First-principles data

r2SCAN gives 2D SnS (monolayer, SnS prototype) (strained by +4% along armchair and clamped along zigzag, atoms relaxed from a polar structure) (remark: not checked against measurements) a σAC (2D stress along armchair, positive for tension) of 0.46 N/m and an in-plane 2D stress along zigzag (negative if compressive) of 0.59 N/m.
LDA gives single-layer GeS with the SnS-type structure (strained by -2% along armchair and clamped along zigzag, atoms relaxed from a polar structure) (remark: not checked against measurements) a σAC (2D stress along armchair, positive for tension) of -0.70 N/m and an in-plane 2D stress along zigzag (negative if compressive) of -0.66 N/m.
PBEsol gives single-layer SnSe with the SnS-type structure (zigzag-direction strain of +2%, laterally clamped, geometry optimization from a polar state) (remark: not checked against measurements; the polar form is unstable; another form is lower than the polar one) a σAC (2D stress along armchair, positive for tension) of 0.49 N/m and an in-plane 2D stress along zigzag (negative if compressive) of 0.98 N/m.
LDA predicts that single-layer GeSe with the SnS-type structure (subjected to -1% biaxial strain, after structural optimization of a polar input geometry) (remark: not checked against measurements) has a σAC (2D stress along armchair, positive for tension) of -0.69 N/m and an in-plane 2D stress along zigzag (negative if compressive) of -0.95 N/m.
PBEsol predicts that single-layer SnTe with the SnS-type structure (subjected to +2% biaxial strain, after structural optimization of a polar input geometry) (remark: not checked against measurements) has a σAC (2D stress along armchair, positive for tension) of 1.09 N/m and an in-plane 2D stress along zigzag (negative if compressive) of 1.26 N/m.